Simulation summary

Within rev-vdW-DF2, SiH2I adsorbed on Si-terminated MnP-type RhSi(011) (axes b < a < c) precovered with 12.6 Si per nm² (1.58 nm² cell) (remark: this method missed its lab check on clean surfaces; the search may have missed a lower arrangement of the layer) is found to have an E_f [SiH₄(g)/HI(g)/H₂(g) reference] of -1.54 eV and a ΔΔE_ads vs. clean surface (positive = weaker binding) of 0.78 eV.
a polar Pca2_1 Hf₀.₅Zr₀.₅O₂(001) slab between the (110) faces of two tungsten electrodes shorted together (8 cation planes thick, ordered alloy, bcc W strained to fit the film, single domain, polarization counted from cubic fluorite, with Ge in place of all the outermost cations at its top interface, polarized toward the top interface) was studied in r2SCAN+rVV10 (remark: not checked against measurements; an interface reacted), where its out-of-plane E-field in the film (negative if depolarizing) equals -0.7 MV/cm.
Within B3LYP-D4/C-PCM with no outer waters, [GeF(OH)(H₂O)₂](aq) (seesaw geometry, singlet state) is found to have a Ge–F bond distance of 1.852 Å, a germanium–hydroxide bond length of 1.861 Å, a shortest Ge–O(water) distance of 2.470 Å and a largest Ge–Ow bond distance of 2.491 Å.
Within PBEsol on HSE06 geometries, Ni on Y's site in cubic Y2O3 (Ia-3) (charge 0, spin 1/2, on the Y site with 6 O at a mean 2.28 Å, about Ci symmetry, nucleus: Ni with 4 O at 2.00 Å, part of the defect and with the most spin) (remark: not checked against measurements) is found to have a ⁶¹Ni quadrupole coupling constant of -25.4 MHz.
Within HSE, interstitial O near the a-HfO₂/a-InGa₃Zn₂O₈ interface (6.3 Å into the amorphous InGa3Zn2O8 from interface 1, bonded to 1 Ga + 1 O at charge +1, bonded to 1 Ga + 1 In + 2 Zn at charge -2) (remark: one site in one model; the glass itself may hold the carrier; not converged with the cell's size; this method missed its lab check) is found to have a defect level (0/-2) above EV of a-InGa₃Zn₂O₈ of 2.16 eV, a conduction band minimum of amorphous InGa₃Zn₂O₈ minus the (0/-2) charge transition level of 0.71 eV, a defect level (0/-2) above EV of a-HfO₂ of 1.78 eV and a conduction band minimum of amorphous HfO₂ minus the (0/-2) charge transition level of 3.77 eV.
Within r2SCAN on r2SCAN+rVV10 geometries, 2H-MoS₂:Tc (P63/mmc, [Tc] = 7.7×10²⁰ cm⁻³, 4.17% of Mo sites) (no SOC, bulk layered, periodic neutral dopants at the undoped r2SCAN+rVV10 lattice constants, mm2 site) (remark: not checked against measurements; another form is close in energy, and other methods may prefer it) is found to have an Ec(K) − E_CBM in the undoped host of 0.065 eV.
InSb (F-43m) with S on 6.25% of the Sb sites (9.0×10²⁰ cm⁻³) (periodic array of neutral dopants, at the undoped r2SCAN+rVV10 lattice, no spin-orbit coupling) was studied in LAK on r2SCAN geometries (remark: not checked against measurements), where its rms electron–defect scattering matrix element of the dopant multiplied by supercell volume Ω, for q = 0.96 Å⁻¹ at 0.72 eV from the conduction band edge equals 100 eV Å³.
aqueous-phase scission of the indium–oxygen bond in In(OH)F(H₂O)-OIn(OH)₂(H₂O) (a molecular model for In₂O₃) by the F⁻ ion (3 additional explicit water molecules, 1 M etchant, pathway in which the metal first binds the incoming group) was studied in ωB97M-V/C-PCM//B3LYP-D4 (remark: this method missed its lab check; the metal has fewer neighbors than in many solids, so may react far more easily than its film; the metal may hold too few waters; ωB97M-V's barriers on metals are below measured ones; forms with a further bridge, which can be much lower, were left out), where its activation free energy at 25 °C (largest rise from the reactants or any earlier minimum) equals 40.4 kJ/mol and its log10 of the per-bond transition state theory rate in s⁻¹ at 25 °C in 1 M etchant equals 5.7.
The complex formed by a Cr interstitial defect and a substitutional Au dopant (Crᵢ–Au_Si) in Si (energetically preferred configuration in each charge state) was studied in HSE, where its relaxation volume (charge state -1, electron reservoir at the VBM) equals 10.6 Å^3, its trace of the relaxation volume tensor for q = -1, EF at the CBM equals 13.5 Å^3, its minimum dE_f/dε over defect orientations for biaxial tensile strain in the (001) plane, q = -1, EF at the VBM equals -129 meV/%, its largest (most positive) strain derivative of the formation energy among defect orientations, (001) biaxial tension, charge state -1, Fermi level at the valence band maximum equals -58 meV/%, its lowest slope of formation energy vs. tensile strain among defect orientations, uniaxial stress along [110], charge -1, Fermi level at the valence band maximum equals -64 meV/% and its maximum strain derivative of the defect formation energy over orientations, uniaxial tension along [110], charge state -1, Fermi level at the VBM equals 0 meV/%.
Within PBEsol ΔSCF on r2SCAN geometries, the complex formed by an O vacancy defect and Si on the Hf site (VO–SiHf) in hafnon (HfSiO₄) (charge +2, atom: Si with 6 O at 1.82 to 1.89 Å and 1 Si at 2.66 Å, part of the defect) (remark: such values missed their lab check; the frozen core may make Si's shifts 10 to 20% too large) is found to have a Si 2p core-level shift (CLS) referenced to the ideal bulk crystal of 2.61 eV.
Within r2SCAN+rVV10//rev-vdW-DF2, solid Fe(C5H4Br)2 (C5H4Br has SMILES Brc1ccc[cH-]1) (molecular crystal, space group P21, 2 formula units per primitive cell) (remark: the same calculation in rev-vdW-DF2 missed its lab check on differences between like compounds) is found to have a sublimation energy at 0 K without ZPE of 103.0 kJ/mol and a solid-to-gas enthalpy change at 298 K of 98.5 kJ/mol.
Zn on the Al site (ZnAl) in rhombohedral LaAlO₃ (R3̄c) (energetically preferred configuration in each charge state) was studied in DD-r2SCAN (remark: rough, as the host's stress is far from linear; the supercell may bias an open shell's anisotropy; not checked against measurements), where its slope of the defect formation energy versus biaxial strain in the (001) plane (tensile positive) for charge state 0 equals -231 meV/%, its rate of change of the formation energy with uniaxial-stress tensile strain along [100], q = 0, lowest value over orientations equals -69 meV/% and its rate of change of the formation energy with uniaxial-stress tensile strain along [100], q = 0, highest value over orientations equals -27 meV/%.
Within transition-state theory with Eckart tunneling on ωB97M-V//ωB97X-D3(BJ), the gas-phase abstraction Ru(cod)(CO)3 + Cl → Ru(cyclo[CH2CH2CHCHCH2CHCHCH])(CO)3 + HCl (cod: 1,5-cyclooctadiene) (remark: not checked against measurements; in ωB97M-V at 300 °C it's limited by collisions, so only an upper bound; overstated, as the saddle lies below the reactants) is found to have a log10 of the reaction efficiency k/k_coll at 100 °C in the high-pressure limit of 0.0, a log10 of the reaction efficiency k/k_coll at 200 °C in the high-pressure limit of 0.0, a log10 of the reaction efficiency k/k_coll at 300 °C in the high-pressure limit of 0.0 and a log10 of the reaction efficiency k/k_coll at 400 °C in the high-pressure limit of 0.0.
zb-Al₀.₇₅Sc₀.₂₅N with 4.17% As on the anion sublattice (stress-free, Al₃₆Sc₁₂N₄₆As₂ SQS supercell, one configuration) was studied in HSE06 on r2SCAN+rVV10 geometries (remark: not checked against measurements), where its VBM position with the wurtzite VBM as zero, anion-aligned equals 0.16 eV and its conduction-band offset relative to the wurtzite phase, aligned at the anions equals -0.49 eV.
Within ωB97M-V/SMD//B3LYP-D4, the aqueous cleavage of the Ti-N bond of Ti(OH)3-NHTi(OH)3 (a cluster model of the oxidised surface of a nitride of Ti) by NH3 (3 further explicit waters, etchant at 1 mol/L, a path on which the metal first binds the new group) (remark: this method missed its lab check; includes the metal's uptake of water; the metal may hold too few waters; forms with a further bridge, which can be much lower, were left out) is found to have a Gibbs free energy of association of the separated reactants into the reactant complex at 25 °C of -32.1 kJ/mol, a G(TS1) − G(separated reactants) for Ti–N formation at 25 °C of -7.3 kJ/mol, a free energy at 25 °C of the intermediate with the bond unbroken and a new non-aqua ligand on the metal centre, relative to the isolated reactants of -33.9 kJ/mol and a free energy of the product complex with respect to the isolated reactants at 25 °C of -86.1 kJ/mol.
Within r²SCAN, an In atom (bonded to 5 O; 3.95 Å from the defect) at an O vacancy holding one H (charge +1; as H on metal; the missing O was bonded to 1 In and 2 Ga; nearest metals Ga at 1.8 Å, In at 2.2 Å, Ga at 2.5 Å, Ga at 3.4 Å and Ga at 3.8 Å) in amorphous mixed oxide of indium, gallium and zinc in the atomic proportions 2:3:1 (remark: such values missed their lab check, which had only other elements; a learned potential made the glass) is found to have a ¹¹⁵In NQCC (C_Q) of -308 MHz and an asymmetry parameter η of the electric field gradient tensor of 0.58.
Within DD-PBE0 on HSE06 geometries, Au on the Al site (AuAl) in AlN (charge +1, spin 3/2, about C3v symmetry, nucleus: Au with 4 N at 2.11 to 2.12 Å, part of the defect and with the most spin) (remark: transition-metal guests' couplings missed their lab check; the orbital term is left out, and may be large) is found to have a ¹⁹⁷Au Fermi contact term a_iso of -132 MHz and an axial hyperfine constant b of the ¹⁹⁷Au nucleus (where A∥ = a + 2b) of -0.41 MHz.
The complex formed by N on the O site and La on the Hf site (NO–LaHf) in ordered Hf₀.₅Zr₀.₅O₂ (Pc) (polar ortho. phase, Hf and Zr (001) planes stacked alternately, O site of coordination number 4, net charge +2, C1 defect symmetry) was studied in PBEsol at r2SCAN's lattice, where its average N–O bond length over 2 bonds to the defect N equals 1.434 Å.
Within ωB97M-V//ωB97X-D3(BJ), the reactant complex of the gas-phase oxidative addition Ni(CO)3 + N2H4 → Ni(NH2)2(CO)3 (singlet) (remark: not checked against measurements) is found to have an enthalpy minus the summed enthalpies of the isolated reactants, all at 298 K of -56.8 kJ/mol.
the aqueous cleavage of the Si-O bond of Si(OSiH3)2(O⁻)-OSiH3 (a cluster model of SiO2 in an alkali) by HF with H3O⁺ (3 further explicit waters, etchant at 1 mol/L, its parts already together, associative path) was studied in LC-ωPBE-D3(BJ)/SMD//B3LYP-D4 (remark: this method missed its lab check), where its activation free energy at 25 °C (largest rise from the reactants or any earlier minimum) equals 44.9 kJ/mol and its log10(k_Eyring/s⁻¹) per bond at 25 °C with 1 mol/L pre-associated etchant equals 4.9.
a free-standing rutile (P42/mnm) GeO₂(101) slab with 6 cation layers (2×1 surface cell of 46 Å², each face with 1 units of 3 O exchanged for 2 N) was studied in r2SCAN on r2SCAN+rVV10 geometries (remark: not checked against measurements), where its surface energy (mean of both faces, relative to the crystal and free NH3 and H2O at 0 K) equals 2.52 J m⁻², its formation energy relative to bulk rutile (P42/mnm) phase and gas-phase NH₃ and H₂O at 0 K equals 605.9 meV per cation, its formation energy from the clean slab per 2 N substituted for 3 O (NH₃ consumed, H₂O released, negative if exothermic) equals 2.091 eV and its absolute value of the vacuum-level discontinuity across the film equals 0.00 eV.
A C atom (bonded to 3 H and C; one of 6 alike) of intact adsorbed Al(iPr)3 on α-cristobalite SiO2(101) with 4.9 single silanols per nm² (coverage 0.61 per nm²) was studied in PBEsol ΔSCF on r2SCAN+rVV10 geometries (remark: not checked against measurements), where its core-level C 1s binding-energy shift (relative to C bonded to 3 H and C in gaseous Al(iPr)3, a mean over 6 such atoms) equals -1.08 eV.
Within r2SCAN ΔSCF on r2SCAN+rVV10 geometries, a C atom (in C10H31N5Ta; bonded to 3 H and N; one of 10 alike) of reacted Ta(NMe2)5 (turned into C10H31N5Ta (with H from the slab, on O)) on non-crystalline Al₂O₃ carrying 7.2 OH per nm² of surface (adsorbed at an areal density of 0.45/nm²) (remark: not checked against measurements; one small patch, and a learned potential made the glass; the surface is metastable, as it has a lower form; other products may be lower) is found to have a ΔEB(C 1s) relative to C bonded to 3 H and N in the free Ta(NMe2)5 molecule of -0.03 eV and an initial-state part of the C 1s shift (relative to C bonded to 3 H and N in gaseous Ta(NMe2)5) of 0.58 eV.
Within DD-r2SCAN, the complex formed by an O interstitial defect and a Si vacancy defect (Oᵢ–Vac_Si) in zinc blende Si₀.₅Ge₀.₅ (F4̄3m) (ordered alloy, total magnetic moment 0 μB for q = 0 and 1 μB for q = -1) (remark: the same atoms are lower as another defect; such values missed their lab check) is found to have a ΔE_rel at q = 0, initial geometry q = -1 of 0.10 eV, a S (q = 0, from the q = -1 geometry) of 7.3, an effective mode energy in charge state 0, one-dimensional 0/-1 configuration coordinate of 14 meV, a ΔE_rel at q = -1, initial geometry q = 0 of 0.11 eV, a S (q = -1, from the q = 0 geometry) of 7.8 and an effective mode energy in charge state -1, one-dimensional 0/-1 configuration coordinate of 14 meV.